BiSc3Te2 (Immm) by HSE => calculated bandgap 0.00 eV
MgPdTe (F-43m) by r²SCAN => calculated bandgap 0.00 eV
double perovskite Cs2AgInF6 (Fm-3m) by HSE => calculated bandgap 4.14 eV
MgSc5As6 (C2/m, #12) by r²SCAN => calculated bandgap 0.00 eV
CuPdTi4 (Cmmm, #65) by r²SCAN => calculated bandgap 0.00 eV
Ca8Zn4Ge5Si3O28 (P1) by HSE => calculated bandgap 5.32 eV
C14H42CdN4O16 (C2) by HSE => calculated bandgap 6.22 eV
Cd2Cs2S3 (C2/m, #12) by HSE => calculated bandgap 2.47 eV
FrHg2F7 (Cmmm) by HSE => calculated bandgap 0.00 eV
LaSc3Zn4 (P4/mmm) by r²SCAN => calculated bandgap 0.00 eV
ZrPd2In2 (Pmmn) by r²SCAN => calculated bandgap 0.00 eV
TaNaBr6 (R-3, #148) by HSE => calculated bandgap 2.88 eV
Al2ZnS4 (I-4, #82) by HSE => calculated bandgap 4.29 eV [measured: Al2ZnS4 (spinel, Fd-3m): band gap = 3.42 eV]
Y2PoO2 (I4/mmm) by HSE => calculated bandgap 1.22 eV
RuUH5 (Immm, #71) by r²SCAN => calculated bandgap 0.00 eV
Al2AgMg8 (Immm, #71) by r²SCAN => calculated bandgap 0.00 eV